Simulation summary

Cu1 Ga1 In2 (space group No. 123)
functional: mBEEF
remark: doubtful: it includes the strain energy of another functional's geometry
energy of mixing from In3Ga and Cu3Ga in the Pm-3m structure: 162.9 meV/atom

ordered In0.5Ga0.5Cu (space group No. 123)
functional: mBEEF
remark: doubtful: it includes the strain energy of another functional's geometry
energy of mixing from In3Ga and Cu3Ga in the Pm-3m structure: 126.3 meV/atom